We ran DFT-PBEsol on AgPbBr2Cl [Pm] and found that its maximum zone-centre phonon frequency ω_max of the modelled cell is 176.3 cm-1 and its excess enthalpy over a mechanical mixture of Pm AgPbBr₃ and Pm AgPbCl₃ is 2.722 meV/atom. We ran DFT-PBEsol on ordered In₀.₇₅Al₀.₂₅P₀.₅Sb₀.₅ [No. 35] and found that its elastic Debye temperature θD is 252.5 K.